Computed values

formula	symmetry	system	method	largest persistent d-electron local moment in the paramagnet [μB]	maximum equal-time d-shell moment [μB]
W<sub>6</sub>PtNi	P4/mmm	Li<sub>Ni</sub> center, 1-in-4 replacement	PBEsol+DMFT	0.083	1.072